First-principles data

The (100) surface of Mg4PdAl in I422 (10.1 Å film) was studied in MS-B86bl, where its WF equals 3.44 eV.
Zr_Sn in SnCu3 in P63/mmc (1 of 6 replaced) was studied in r2SCAN meta-GGA, where its N(E) within ~0.4 eV of EF equals 0.307 states/eV per atom.
Zn2Pd8Se in P4/mmm was studied in r2SCAN meta-GGA, where its a-axis length equals 3.914 Å and its c-axis length equals 10.95 Å.
Within EV93, Cr_Mn in MnSr2S2F2 in P-4m2 (1 of 4 replaced) is found to have a net spin magnetisation per cell of 1 μB and a highest spin moment of any atom of 4.143 μB.
A (001)-oriented film of InCu5Au6 (t_film ≈ 13 Å, surface ∥ parent {110}_cubic, outermost Au → Pt) was studied in WC, where its WF equals 5.04 eV.
Neutral V_Cs in KCsO2 in C2/c (32-atom supercell) was studied in TASK, where its net spin magnetisation per cell equals 1 μB.
Within HSE06 hybrid DFT, Sc_Hf in PdZrHfMg in P4mm (1 of 8 replaced) is found to have a N(E) within ~0.4 eV of EF of 0.466 states/eV per atom.
AuRbS2 in P4/mbm was studied in HSE06 hybrid DFT, where its average volume per atom equals 27.4 Å³/atom.
Within SCAN+rVV10, Tl_Zn in ZnN6 in C2 (1 of 4 replaced) is found to have a calculated maximum gap around the Fermi energy of 2.582 eV and a calculated electronic gap between occupied and empty levels of 0.254 eV.
A neutral Zn vacancy (site 1 of 6) in ZnO in P3m1 (36-atom cell, O-rich) was studied in mBEEF (remark: doubtful: it includes the strain energy of another functional's geometry), where its defect formation enthalpy ΔHf equals 2.49 eV.
Within HSE06 hybrid DFT, Cu_Ru in CoRuVSi3 in R3m (1 of 4 replaced) is found to have a N(E) within ~0.4 eV of EF of 0.365 states/eV per atom.
Within DFT-LDA, the (0001) surface of RbMo3Se3 in P63/m (8.9 Å film) is found to have a conduction band minimum below the vacuum level of 4.41 eV.